Simulation summary

crystal & space group & case & method & remark & result \\
\hline
GaSb & F-43m & interstitial Cu at the Sb core of the 30° Shockley partial, Burgers vector 1/6⟨112⟩, line along ⟨110⟩, glide plane (111), core structure: glide set, with its core atoms paired along the line, one defect per 17.3 Å of line & HSE06 on r2SCAN geometries & the same calculation in r2SCAN missed its lab check in Si; includes the potential of a charged line, which depends on the cell; an electronic state is unsure & binding energy to the dislocation (positive = attractive) at a Fermi level 0.1 eV above the VBM 0.26 eV; binding energy to the dislocation (positive = attractive) at a Fermi level 0.65 eV above the VBM 1.36 eV \\
AlSb & F-43m & Au on Al's site at the Sb core of the 30° Shockley partial, Burgers vector 1/6⟨112⟩, line along ⟨110⟩, glide plane (111), core structure: glide set, with its core atoms paired along the line, one defect per 17.5 Å of line & DFT (r2SCAN) & this method missed its lab check in Si & binding energy to the dislocation in charge state 0 (positive = attractive) 1.05 eV \\
elemental silicon & Fd$\bar{3}$m & Cd_Si at the 90° Shockley partial, Burgers vector 1/6⟨112⟩, line along ⟨110⟩, glide plane (111), core structure: glide set, with the double-period reconstruction, one defect per 15.4 Å of line & HSE06 on r2SCAN geometries & the same calculation in r2SCAN missed its lab check & binding energy to the dislocation (positive = attractive) at a Fermi level 0.09 eV above the VBM 1.10 eV; binding energy to the dislocation (positive = attractive) at a Fermi level 0.97 eV above the VBM 0.98 eV \\
germanium & Fd$\bar{3}$m & Si substituting for Ge at the Lomer dislocation, Burgers vector 1/2⟨110⟩, line along ⟨110⟩, glide plane (001), core structure: 5/7 ring, one defect per 16.1 Å of line & HSE06 on r2SCAN geometries & the same calculation in r2SCAN missed its lab check in Si; an electronic state is unsure; the crystal between the cell's cores is strongly sheared & binding energy to the dislocation in charge state 0 (positive = attractive) 0.17 eV \\
gallium monoarsenide & F$\bar{4}$3m & Sb_As substitutional defect at a 90° Shockley partial with As core, Burgers vector 1/6⟨112⟩, line along ⟨110⟩, glide plane (111), core structure: glide set, with the double-period reconstruction, one defect per 16.0 Å of line & HSE06 on r2SCAN geometries & the same calculation in r2SCAN missed its lab check in Si & binding energy to the dislocation in charge state 0 (positive = attractive) 0.35 eV \\
W & Im-3m & Au on W's site at the 1/2⟨111⟩ screw dislocation, Burgers vector 1/2⟨111⟩, line along ⟨111⟩, one defect per 8.2 Å of line & RPBE on PBEsol geometries & the same calculation in r2SCAN missed its lab check & binding energy to the dislocation (positive = attractive) 1.23 eV \\
columbium & Im$\bar{3}$m & substitutional Hf on the Nb site at the 1/2⟨111⟩ screw dislocation, slip vector 1/2⟨111⟩, line sense along ⟨111⟩, one defect per 8.5 Å of dislocation length & RPBE on PBEsol geometries & the same calculation in r2SCAN missed its lab check in other metals & binding energy to the dislocation (positive = attractive) 0.15 eV \\
carborundum & F$\bar{4}$3m & vacancy on the Si sublattice at the C core of the Lomer edge dislocation, Burgers vector 1/2⟨110⟩, line along ⟨110⟩, glide plane (001), core structure: 5/7 ring, one defect per 12.3 Å of line & DFT (r2SCAN) & this method missed its lab check in Si; the crystal between the cell's cores is strongly sheared; a neighbour fills the vacancy at the core or in the bulk & defect–dislocation binding energy at midgap E$_{F}$, q = +1 at the core and q = +2 in the bulk, positive for attraction 2.89 eV; binding energy to the dislocation in charge state +2 (positive = attractive) 2.01 eV; binding energy to the dislocation in charge state +1 (positive = attractive) 3.06 eV \\
aluminium nitride & P6$_{3}$mc & H replacing N at an edge-type threading dislocation with an a-type Burgers vector, Burgers vector 1/3⟨11-20⟩, line along [0001], glide plane (1-100), core structure: 4 ring, one defect per 10.0 Å of line & HSE06 on r2SCAN geometries & the same calculation in r2SCAN missed its lab check in Si; the clean core has a lower form, which was corrected for; the core shifts or is rebuilt, so it depends on the defects' spacing & binding energy to the dislocation (positive = attractive) at a Fermi level 0.5 eV above the VBM 3.28 eV; binding energy to the dislocation (positive = attractive) at a Fermi level 3.72 eV above the VBM 4.75 eV \\
boron monoarsenide & F$\bar{4}$3m & Ge_As at the B core of the 90° Shockley partial dislocation, Burgers vector 1/6⟨112⟩, line along ⟨110⟩, glide plane (111), core structure: glide set, with the double-period reconstruction, one defect per 13.5 Å of line & HSE06 on r2SCAN geometries & the same calculation in r2SCAN missed its lab check in Si; includes the potential of a charged line, which depends on the cell & binding energy to the dislocation (positive = attractive) at a Fermi level 0.13 eV above the VBM 0.04 eV; binding energy to the dislocation (positive = attractive) at a Fermi level 0.98 eV above the VBM -0.10 eV \\
gallium monophosphide & F$\bar{4}$3m & Ga-core undissociated 60° dislocation with Si on the P site,, Burgers vector 1/2⟨110⟩, line along ⟨110⟩, glide plane (111), core structure: glide set, with a 5/7 ring and a single period, one defect per 15.4 Å of line & DFT (r2SCAN) & this method missed its lab check in Si; includes the potential of a charged line, which depends on the cell & binding energy to the dislocation (positive = attractive) at a Fermi level 0.22 eV above the VBM 0.74 eV; binding energy to the dislocation (positive = attractive) at a Fermi level 1.11 eV above the VBM 0.74 eV \\
InP & F-43m & P vacancy at the P core of the 30° Shockley partial, Burgers vector 1/6⟨112⟩, line along ⟨110⟩, glide plane (111), core structure: glide set, with its core atoms paired along the line, one defect per 16.7 Å of line & HSE06 on r2SCAN geometries & the same calculation in r2SCAN missed its lab check in Si; includes the potential of a charged line, which depends on the cell & defect–dislocation binding energy at midgap E$_{F}$, q = -1 at the core and q = +1 in the bulk, positive for attraction 0.94 eV; binding energy to the dislocation in charge state +1 (positive = attractive) 0.79 eV; binding energy to the dislocation in charge state -1 (positive = attractive) 1.72 eV \\
gallium mononitride & P6$_{3}$mc & Cd replacing Ga at an edge-type threading dislocation with an a-type Burgers vector, Burgers vector 1/3⟨11-20⟩, line along [0001], glide plane (1-100), core structure: 5/7 ring, one defect per 10.4 Å of line & dielectric-dependent r2SCAN hybrid on r2SCAN geometries & the same calculation in r2SCAN missed its lab check in Si & defect–dislocation binding energy (>0 attractive), Fermi level 51% up the band gap, core charge 0, bulk charge -1 1.62 eV \\
platinum & Fm$\bar{3}$m & interstitial H at the 60° dislocation with Burgers vector b = 1/2⟨110⟩, Burgers vector b = 1/2⟨110⟩, ξ = ⟨110⟩, glide on (111), linear defect density of 1 per 8.3 Å & r2SCAN on PBEsol geometries & this method missed its lab check in other metals & binding energy to the dislocation (positive = attractive) 0.63 eV \\
zinc(II) sulfide & F$\bar{4}$3m & S-site O at a perfect (undissociated) screw dislocation, Burgers vector 1/2⟨110⟩, line along ⟨110⟩, core structure: shuffle set, in the middle of a six-membered ring, one defect per 15.2 Å of line & HSE06 on r2SCAN geometries & the same calculation in r2SCAN missed its lab check in Si; the core shifts or is rebuilt, so it depends on the defects' spacing & binding energy to the dislocation (positive = attractive) at a Fermi level 0.13 eV above the VBM 1.20 eV; binding energy to the dislocation (positive = attractive) at a Fermi level 3.19 eV above the VBM 0.81 eV \\
zinc monoxide & P6$_{3}$mc & Hg replacing Zn at a screw-type threading dislocation with a c-type Burgers vector, pure screw, b = [0001] along its own line, minimum-energy core found, single defect in a cell 10.4 Å long along the line & HSE06 on r2SCAN geometries & the same calculation in r2SCAN missed its lab check in Si & binding energy to the dislocation in charge state 0 (positive = attractive) 1.23 eV \\